Simulation summary

2H-GeC | GFN1-xTB (tight binding) | V/N: 12 Å³ per atom
TiTaGeSi3 (C2, no. 5), -1.2% biaxial strain parallel to (100) | DFT (PBE) | mean density of states in a window of roughly ±0.2 eV centred on EF: 0.264 states/eV per atom | strain-induced change in total energy: 4.978 meV/atom | average in-plane stress (tensile positive): -4.479 GPa
InI (Cmcm, no. 63), +1.6% [010] uniaxial strain, lateral dimensions fixed | rev-vdW-DF2 | hole conductivity effective mass (directional harmonic mean): 0.286 m₀
CaSnPb2 (P4/mmm, no. 123) | AM05 | enthalpy of formation: -0.4 eV/atom
SnGe3 (P-4m2, no. 115), +2% axial strain in the [110] direction | GFN1-xTB (tight binding) | strain-induced change in total energy: 2.058 meV/atom | tension-positive uniaxial stress: 1.249 GPa
Na4CdTl3 (P-4m2), -1% biaxial strain in the (100) plane | revPBE | mean density of states in a window of roughly ±0.2 eV centred on EF: 0.296 states/eV per atom | strain-induced change in total energy: 0.693 meV/atom | average in-plane stress (tensile positive): -0.401 GPa
Al2AsBi (P-4m2, no. 115), constrained to the Al2AsSb lattice | DFT (PBE) | Hill shear modulus: 30.07 GPa | modulus of elasticity (Hill average): 77.73 GPa | elastic modulus C11: 110.2 GPa | elastic modulus C12: 28.87 GPa | elastic modulus C13: 48.55 GPa
InGaN2 (P3m1), P3m1 order with 50% unlike pairs | DFT (PBE) (remark: doubtful: it includes the strain energy of another functional's geometry) | energy measured from that of the P3m1 ordering with an unlike-pair fraction of 25%: 1.832 meV/atom
Pt3Zn3Sn2 (Pmm2, no. 25) | PET-MAD-S 1.6 (machine-learned potential) | enthalpy of formation: -0.3 eV/atom
Pd3Au3Sn2 (Pmm2, no. 25), at p = 12 GPa | RPBE | mean density of states in a window of roughly ±0.2 eV centred on EF: 0.362 states/eV per atom
ε-Fe | DFT-LDA (remark: doubtful) | mean density of states in a window of roughly ±0.2 eV centred on EF: 1.246 states/eV per atom | average Fermi velocity: 3.670 10⁵ m/s
NbMo2ReS8 (Imm2, no. 44) | PBE+D3(BJ) | unit-cell parameter a: 3.161 Å | b lattice parameter: 24.18 Å | unit cell dimension c: 5.476 Å | ρ_calc: 5.773 g/cc | ⟨dNN⟩: 2.399 Å | shortest center-to-vertex distance in the S coordination polyhedron: 2.388 Å